Calculated properties

| formula | space group | system | functional | result |
|---|---|---|---|---|
| 3C-SiC | F-43m | B on C's site next to B on C's site, 3C polytype, charge -1, spin 1/2, about C2v symmetry, nucleus: C with 4 Si at 1.88 to 1.91 Å, 3.11 Å from the atom with the most spin, mean of 2 alike | PBEsol on HSE06 geometries | isotropic ¹³C hyperfine coupling a 16.0 MHz; axial ¹³C hyperfine coupling b (A∥ = a + 2b) 4.94 MHz; net spin on the atom (in its Voronoi cell) 0.048 electrons |
| diamond (C) | - | O_C-O_C complex, charge +1, spin 1/2, about Cs symmetry, nucleus: C with 4 C at 1.49 to 1.55 Å, 1.49 Å from the atom with the most spin | HSE | isotropic ¹³C hyperfine coupling a -24.6 MHz; axial ¹³C hyperfine coupling b (A∥ = a + 2b) 0.87 MHz; net spin on the atom (in its Voronoi cell) -0.007 electrons; net s spin on the atom (in its PAW sphere) -0.004 electrons; net p spin on the atom (in its PAW sphere) -0.018 electrons |